{"formula": "fluorinated MgO(111), with 13.1 bridging F per nm²", "case": "surface O atom (bonded to 6 Mg; 2.2 Å below the surface's top heavy atom; one of 12 alike)", "xc": "r2SCAN+rVV10", "d(O–Mg) [Å]": 2.10}